Relaxed structures from a DFT study of Be on Si's site at the Lomer edge dislocation in Si (Fd-3m)

They can include metastable forms and reference structures, such as a clean host or a free molecule. Learned potentials proposed many of the starting structures, and made any amorphous part.

The defect in the dipole's cell (BeSi559), relaxed in r2SCAN:
560
Lattice="19.118 -19.3038 -1.9265 19.1181 19.3038 1.9234 0 0 15.3992" pbc="T T T"
Si 29.314 -4.504 -0.114
Si 19.201 -17.25 -0.004
Si 21.214 -15.864 -0.003
Si 17.387 -15.843 -0.002
Si 15.895 -11.684 -0.004
Si 19.631 -11.737 -0.004
Si 23.473 -11.725 -0.003
Si 12.126 -11.564 -0.002
Si 25.449 -10.357 -0.005
Si 10.195 -10.296 -0.001
Si 14.051 -10.296 -0.001
Si 17.783 -10.318 -0.004
Si 21.552 -10.34 -0.004
Si 8.27 -6.472 0
Si 12.11 -6.471 -0.001
Si 15.822 -6.306 -0.002
Si 19.532 -6.186 -0.004
Si 23.41 -6.152 -0.005
Si 27.39 -6.005 0
Si 31.239 -6.006 0
Si 10.191 -5.235 0
Si 6.488 -5.019 0
Si 13.895 -5.018 -0.001
Si 17.579 -4.808 -0.003
Si 21.401 -4.799 -0.005
Si 25.306 -4.729 -0.019
Si 33.322 -4.732 -0.019
Si 8.999 -1.238 -0.001
Si 11.38 -1.239 0
Si 5.412 -0.759 0
Si 14.967 -0.758 -0.002
Si 1.544 -0.705 -0.001
Si 18.84 -0.704 -0.002
Si 22.721 -0.665 -0.007
Si 35.906 -0.666 -0.009
Si 26.649 -0.575 -0.048
Si 31.982 -0.577 -0.049
Si 18.844 -18.593 1.921
Si 17.583 -14.488 1.922
Si 21.397 -14.493 1.922
Si 19.531 -13.105 1.922
Si 23.395 -13.129 1.921
Si 15.825 -12.998 1.921
Si 10.191 -9.015 1.924
Si 14.048 -9.011 1.923
Si 17.784 -8.98 1.921
Si 21.556 -8.947 1.921
Si 25.455 -8.926 1.924
Si 29.313 -8.912 1.921
Si 8.261 -7.747 1.925
Si 12.125 -7.746 1.925
Si 15.894 -7.619 1.923
Si 19.629 -7.556 1.921
Si 23.474 -7.56 1.918
Si 27.373 -7.468 1.908
Si 10.19 -3.989 1.924
Si 6.582 -3.718 1.925
Si 13.797 -3.717 1.923
Si 17.381 -3.452 1.922
Si 21.216 -3.427 1.919
Si 25.174 -3.339 1.911
Si 33.455 -3.342 1.911
Si 29.316 -3.147 1.883
Si 8.503 -2.472 1.924
Si 11.877 -2.472 1.925
Si 4.985 -2.092 1.924
Si 15.397 -2.09 1.924
Si 19.2 -2.046 1.923
Si 23.067 -2.017 1.918
Si 35.561 -2.02 1.917
Si 27.074 -1.894 1.901
Si 31.558 -1.896 1.9
Si 7.939 1.903 1.924
Si 12.443 1.902 1.924
Si 3.94 2.026 1.924
Si 16.444 2.025 1.924
Si 20.305 2.052 1.923
Si 24.102 2.089 1.92
Si 34.528 2.092 1.917
Si 27.631 2.457 1.911
Si 31.002 2.458 1.91
Si 10.19 3.121 1.924
Si 14.34 3.349 1.925
Si 6.043 3.351 1.923
Si 18.292 3.437 1.925
Si 22.125 3.457 1.927
Si 25.713 3.708 1.923
Si 32.921 3.71 1.919
Si 29.318 3.979 1.919
Si 8.259 7.496 1.923
Si 12.128 7.495 1.923
Si 16.032 7.575 1.924
Si 19.875 7.563 1.925
Si 23.611 7.617 1.924
Si 27.378 7.739 1.922
Si 10.194 8.943 1.921
Si 14.056 8.945 1.922
Si 17.953 8.959 1.924
Si 21.724 8.982 1.925
Si 25.457 9.007 1.923
Si 23.679 12.996 1.924
Si 16.099 13.148 1.922
Si 19.973 13.113 1.924
Si 18.107 14.501 1.921
Si 21.925 14.492 1.923
Si 19.199 -17.251 3.847
Si 21.212 -15.865 3.846
Si 17.385 -15.846 3.846
Si 15.895 -11.684 3.846
Si 19.631 -11.736 3.846
Si 23.471 -11.728 3.848
Si 12.125 -11.565 3.848
Si 25.447 -10.361 3.846
Si 10.195 -10.296 3.849
Si 14.051 -10.296 3.849
Si 17.783 -10.318 3.846
Si 21.553 -10.34 3.846
Si 8.27 -6.472 3.849
Si 12.111 -6.471 3.849
Si 15.822 -6.305 3.847
Si 19.531 -6.187 3.846
Si 23.403 -6.159 3.845
Si 27.358 -6.03 3.841
Si 31.27 -6.032 3.841
Si 10.191 -5.235 3.849
Si 6.487 -5.019 3.85
Si 13.895 -5.018 3.849
Si 17.58 -4.808 3.847
Si 21.4 -4.799 3.845
Si 25.296 -4.732 3.841
Si 33.332 -4.735 3.841
Si 29.314 -4.556 3.835
Si 8.999 -1.239 3.849
Si 11.38 -1.239 3.85
Si 5.41 -0.76 3.849
Si 14.969 -0.759 3.848
Si 1.541 -0.707 3.848
Si 18.843 -0.705 3.847
Si 22.724 -0.668 3.844
Si 35.902 -0.67 3.843
Si 26.67 -0.559 3.836
Si 31.962 -0.56 3.834
Si 7.543 0.552 3.849
Si 12.837 0.552 3.849
Si 3.601 0.673 3.849
Si 16.783 0.673 3.849
Si 20.665 0.71 3.848
Si 24.542 0.761 3.847
Si 34.091 0.762 3.843
Si 28.126 1.235 3.844
Si 30.509 1.235 3.844
Si 10.192 4.582 3.849
Si 6.171 4.749 3.848
Si 14.214 4.747 3.849
Si 18.107 4.808 3.85
Si 25.61 5.01 3.847
Si 33.018 5.013 3.843
Si 29.314 5.225 3.844
Si 8.231 6.047 3.848
Si 12.154 6.046 3.848
Si 16.108 6.172 3.849
Si 23.686 6.303 3.849
Si 27.396 6.465 3.847
Si 31.235 6.465 3.846
Si 21.722 10.32 3.849
Si 25.454 10.291 3.848
Si 17.951 10.352 3.849
Si 16.034 11.74 3.845
Si 19.877 11.743 3.848
Si 23.611 11.682 3.849
Si 12.135 11.834 3.835
Si 22.118 15.849 3.848
Si 18.289 15.872 3.846
Si 20.305 17.255 3.846
Si 21.924 4.811 3.85
Si 19.976 6.195 3.85
Si 14.052 10.375 3.85
Si 18.844 -18.593 5.773
Si 17.583 -14.488 5.77
Si 21.396 -14.495 5.771
Si 19.531 -13.105 5.771
Si 23.393 -13.132 5.771
Si 15.825 -12.998 5.772
Si 10.191 -9.015 5.774
Si 14.048 -9.011 5.773
Si 17.784 -8.98 5.771
Si 21.555 -8.948 5.771
Si 25.453 -8.926 5.772
Si 29.313 -8.917 5.772
Si 8.26 -7.747 5.774
Si 12.125 -7.746 5.774
Si 15.894 -7.619 5.773
Si 19.629 -7.556 5.771
Si 23.473 -7.561 5.772
Si 27.377 -7.47 5.772
Si 10.19 -3.989 5.774
Si 6.582 -3.718 5.775
Si 13.798 -3.717 5.773
Si 17.382 -3.452 5.772
Si 21.216 -3.429 5.771
Si 25.17 -3.341 5.771
Si 33.459 -3.345 5.772
Si 29.317 -3.121 5.772
Si 8.502 -2.473 5.774
Si 11.877 -2.472 5.775
Si 4.984 -2.093 5.774
Si 15.397 -2.091 5.774
Si 19.2 -2.047 5.773
Si 23.066 -2.017 5.772
Si 35.563 -2.019 5.771
Si 27.067 -1.893 5.773
Si 31.564 -1.894 5.771
Si 7.938 1.902 5.774
Si 12.444 1.902 5.774
Si 3.939 2.026 5.773
Si 16.445 2.025 5.774
Si 20.307 2.05 5.773
Si 24.108 2.087 5.773
Si 34.521 2.089 5.77
Si 27.631 2.465 5.772
Si 31.003 2.465 5.771
Si 10.19 3.12 5.773
Si 14.341 3.348 5.774
Si 6.043 3.35 5.773
Si 18.294 3.436 5.774
Si 22.127 3.454 5.775
Si 25.712 3.712 5.774
Si 32.922 3.714 5.77
Si 29.318 3.985 5.772
Si 8.259 7.494 5.774
Si 12.128 7.492 5.774
Si 16.035 7.573 5.775
Si 19.875 7.563 5.774
Si 23.611 7.616 5.774
Si 27.379 7.738 5.772
Si 10.194 8.94 5.77
Si 14.058 8.94 5.773
Si 17.953 8.959 5.774
Si 21.724 8.982 5.775
Si 25.457 9.006 5.773
Si 23.679 12.996 5.773
Si 16.106 13.141 5.772
Si 19.973 13.112 5.773
Si 18.107 14.501 5.772
Si 21.925 14.491 5.773
Si 19.201 -17.251 7.698
Si 21.213 -15.865 7.697
Si 17.387 -15.844 7.695
Si 15.895 -11.684 7.697
Si 19.631 -11.738 7.696
Si 23.471 -11.728 7.695
Si 12.126 -11.564 7.698
Si 25.447 -10.361 7.697
Si 10.195 -10.296 7.699
Si 14.051 -10.296 7.698
Si 17.783 -10.318 7.696
Si 21.552 -10.341 7.697
Si 8.27 -6.472 7.699
Si 12.111 -6.471 7.699
Si 15.822 -6.305 7.697
Si 19.531 -6.187 7.696
Si 23.403 -6.159 7.698
Si 27.358 -6.03 7.702
Si 31.27 -6.032 7.702
Si 10.191 -5.235 7.699
Si 6.487 -5.019 7.7
Si 13.895 -5.018 7.699
Si 17.579 -4.809 7.698
Si 21.4 -4.799 7.698
Si 25.296 -4.732 7.702
Si 33.332 -4.735 7.702
Si 29.314 -4.556 7.708
Si 8.999 -1.239 7.699
Si 11.38 -1.239 7.699
Si 5.41 -0.76 7.699
Si 14.969 -0.759 7.698
Si 1.541 -0.707 7.699
Si 18.843 -0.705 7.698
Si 22.724 -0.669 7.699
Si 35.902 -0.67 7.698
Si 26.67 -0.559 7.709
Si 31.962 -0.56 7.708
Si 7.543 0.552 7.699
Si 12.837 0.552 7.699
Si 3.601 0.673 7.699
Si 16.783 0.672 7.699
Si 20.665 0.71 7.7
Si 24.542 0.761 7.701
Si 34.091 0.762 7.698
Si 28.126 1.235 7.699
Si 30.509 1.235 7.699
Si 10.192 4.581 7.698
Si 6.171 4.748 7.698
Si 14.214 4.746 7.699
Si 18.109 4.806 7.699
Si 21.924 4.811 7.699
Si 25.61 5.01 7.701
Si 33.018 5.013 7.697
Si 29.314 5.224 7.7
Si 8.231 6.046 7.698
Si 12.154 6.045 7.698
Si 16.11 6.169 7.699
Si 19.976 6.194 7.699
Si 23.686 6.302 7.7
Si 27.396 6.464 7.698
Si 31.235 6.465 7.698
Si 21.721 10.32 7.699
Si 25.453 10.291 7.698
Si 14.054 10.375 7.698
Si 17.952 10.351 7.699
Si 16.035 11.739 7.698
Si 19.877 11.743 7.699
Si 23.611 11.682 7.698
Si 12.131 11.832 7.698
Si 22.117 15.848 7.698
Si 18.29 15.871 7.698
Si 20.305 17.255 7.697
Si 18.845 -18.594 9.623
Si 17.583 -14.49 9.621
Si 21.398 -14.493 9.621
Si 19.53 -13.106 9.621
Si 23.395 -13.129 9.622
Si 15.824 -12.999 9.621
Si 10.191 -9.015 9.624
Si 14.048 -9.011 9.623
Si 17.784 -8.98 9.621
Si 21.556 -8.948 9.621
Si 25.455 -8.926 9.62
Si 29.313 -8.912 9.623
Si 8.26 -7.747 9.624
Si 12.125 -7.746 9.624
Si 15.894 -7.619 9.623
Si 19.629 -7.556 9.622
Si 23.474 -7.561 9.625
Si 27.373 -7.469 9.635
Si 10.19 -3.989 9.624
Si 6.582 -3.718 9.624
Si 13.797 -3.717 9.623
Si 17.381 -3.452 9.622
Si 21.216 -3.428 9.623
Si 25.174 -3.339 9.631
Si 33.455 -3.342 9.632
Si 8.503 -2.472 9.624
Si 11.877 -2.472 9.624
Si 4.985 -2.092 9.624
Si 15.397 -2.09 9.623
Si 19.2 -2.047 9.624
Si 23.067 -2.018 9.626
Si 35.561 -2.019 9.625
Si 27.074 -1.894 9.644
Si 31.557 -1.896 9.643
Si 7.939 1.902 9.623
Si 12.443 1.902 9.624
Si 3.94 2.026 9.623
Si 16.444 2.025 9.624
Si 20.305 2.051 9.624
Si 24.102 2.089 9.626
Si 34.528 2.091 9.623
Si 27.631 2.457 9.633
Si 31.002 2.458 9.632
Si 10.19 3.12 9.624
Si 14.34 3.349 9.624
Si 6.043 3.35 9.623
Si 18.292 3.436 9.625
Si 22.125 3.457 9.624
Si 25.713 3.708 9.625
Si 32.921 3.709 9.621
Si 29.318 3.979 9.625
Si 8.259 7.493 9.623
Si 12.128 7.492 9.623
Si 16.035 7.572 9.622
Si 19.876 7.562 9.624
Si 23.611 7.616 9.625
Si 27.378 7.739 9.623
Si 10.194 8.94 9.626
Si 14.058 8.94 9.624
Si 17.954 8.959 9.624
Si 21.724 8.982 9.625
Si 25.457 9.006 9.623
Si 23.679 12.996 9.623
Si 16.106 13.141 9.625
Si 19.973 13.112 9.624
Si 18.107 14.501 9.625
Si 21.925 14.491 9.623
Si 29.316 -3.147 9.66
Si 19.202 -17.25 11.547
Si 21.214 -15.864 11.546
Si 17.385 -15.846 11.546
Si 15.895 -11.684 11.546
Si 19.631 -11.737 11.546
Si 23.473 -11.725 11.546
Si 12.126 -11.564 11.548
Si 25.449 -10.357 11.548
Si 10.195 -10.296 11.549
Si 14.051 -10.296 11.548
Si 17.783 -10.318 11.546
Si 21.552 -10.34 11.547
Si 8.27 -6.472 11.549
Si 12.111 -6.471 11.548
Si 15.822 -6.305 11.547
Si 19.532 -6.186 11.546
Si 23.409 -6.152 11.548
Si 27.39 -6.005 11.543
Si 31.239 -6.006 11.543
Si 10.191 -5.234 11.549
Si 6.488 -5.019 11.549
Si 13.895 -5.018 11.548
Si 17.579 -4.808 11.547
Si 21.401 -4.799 11.548
Si 8.999 -1.239 11.548
Si 11.38 -1.239 11.549
Si 5.412 -0.759 11.549
Si 14.967 -0.758 11.548
Si 1.544 -0.705 11.549
Si 18.84 -0.704 11.548
Si 7.544 0.553 11.549
Si 12.836 0.552 11.549
Si 3.603 0.673 11.548
Si 16.781 0.673 11.549
Si 20.663 0.709 11.549
Si 24.544 0.76 11.546
Si 34.088 0.761 11.542
Si 10.192 4.582 11.548
Si 6.171 4.749 11.548
Si 14.214 4.747 11.549
Si 18.107 4.808 11.549
Si 21.924 4.81 11.55
Si 33.018 5.011 11.546
Si 29.314 5.226 11.548
Si 8.231 6.047 11.549
Si 12.154 6.046 11.549
Si 16.108 6.172 11.549
Si 19.976 6.194 11.55
Si 23.686 6.302 11.55
Si 27.395 6.464 11.548
Si 31.236 6.464 11.547
Si 21.721 10.32 11.549
Si 25.453 10.291 11.548
Si 14.052 10.375 11.546
Si 17.951 10.352 11.549
Si 19.877 11.743 11.549
Si 23.611 11.682 11.548
Si 22.118 15.849 11.548
Si 20.305 17.255 11.548
Si 25.306 -4.73 11.562
Si 33.322 -4.732 11.563
Si 22.72 -0.665 11.551
Si 35.906 -0.666 11.55
Si 26.649 -0.575 11.593
Si 31.982 -0.577 11.591
Si 28.124 1.211 11.551
Si 30.512 1.21 11.55
Si 25.61 5.009 11.55
Si 16.034 11.74 11.552
Si 12.135 11.834 11.562
Si 18.289 15.872 11.55
Si 29.314 -4.504 11.658
Si 18.846 -18.593 13.471
Si 17.583 -14.489 13.47
Si 21.398 -14.493 13.471
Si 19.531 -13.106 13.471
Si 23.395 -13.129 13.471
Si 15.824 -12.999 13.471
Si 10.191 -9.015 13.473
Si 14.048 -9.011 13.472
Si 17.784 -8.98 13.47
Si 21.557 -8.947 13.471
Si 25.461 -8.918 13.471
Si 29.313 -8.905 13.471
Si 8.26 -7.747 13.474
Si 12.125 -7.746 13.474
Si 15.894 -7.619 13.473
Si 19.63 -7.556 13.471
Si 23.475 -7.559 13.471
Si 27.378 -7.455 13.471
Si 10.19 -3.99 13.474
Si 6.584 -3.718 13.474
Si 13.796 -3.717 13.473
Si 17.378 -3.452 13.471
Si 21.209 -3.424 13.471
Si 25.181 -3.3 13.471
Si 33.448 -3.303 13.471
Be 29.316 -3.118 13.471
Si 8.504 -2.473 13.474
Si 11.877 -2.472 13.474
Si 4.988 -2.092 13.474
Si 15.395 -2.09 13.473
Si 19.195 -2.047 13.473
Si 23.063 -2.024 13.472
Si 27.144 -1.952 13.472
Si 31.487 -1.953 13.471
Si 35.566 -2.027 13.471
Si 7.939 1.903 13.473
Si 12.443 1.902 13.474
Si 3.941 2.027 13.473
Si 16.444 2.026 13.474
Si 20.305 2.052 13.473
Si 24.103 2.085 13.473
Si 34.526 2.087 13.47
Si 27.635 2.456 13.472
Si 30.999 2.457 13.471
Si 10.191 3.121 13.473
Si 14.34 3.349 13.474
Si 6.044 3.351 13.473
Si 18.292 3.437 13.475
Si 22.127 3.454 13.475
Si 25.715 3.704 13.474
Si 32.92 3.707 13.47
Si 29.318 3.98 13.472
Si 8.259 7.496 13.473
Si 12.128 7.495 13.474
Si 16.032 7.575 13.474
Si 19.875 7.563 13.474
Si 23.611 7.616 13.474
Si 27.378 7.739 13.472
Si 10.194 8.943 13.476
Si 14.056 8.945 13.475
Si 17.953 8.959 13.474
Si 21.724 8.982 13.474
Si 25.457 9.006 13.473
Si 23.679 12.996 13.473
Si 16.099 13.148 13.475
Si 19.973 13.113 13.473
Si 18.107 14.501 13.475
Si 21.925 14.492 13.473
Si 7.544 0.553 15.398
Si 12.836 0.553 15.399
Si 3.603 0.673 15.398
Si 16.781 0.673 15.399
Si 20.663 0.71 15.398
Si 24.544 0.76 15.401
Si 34.088 0.761 15.398
Si 28.124 1.211 15.392
Si 30.512 1.21 15.392
Si 10.192 4.583 15.398
Si 6.171 4.749 15.398
Si 14.214 4.747 15.399
Si 18.107 4.808 15.399
Si 21.924 4.81 15.399
Si 25.61 5.009 15.396
Si 33.018 5.011 15.393
Si 29.314 5.226 15.395
Si 8.231 6.047 15.398
Si 12.154 6.046 15.398
Si 16.108 6.172 15.399
Si 19.976 6.194 15.399
Si 23.686 6.302 15.399
Si 27.395 6.464 15.397
Si 31.236 6.464 15.396
Si 21.721 10.32 15.399
Si 25.453 10.292 15.397
Si 14.046 10.384 15.398
Si 17.95 10.353 15.399
Si 16.032 11.741 15.398
Si 19.876 11.744 15.398
Si 23.61 11.682 15.398
Si 12.129 11.848 15.398
Si 22.122 15.849 15.398
Si 18.297 15.876 15.398
Si 20.311 17.255 15.397
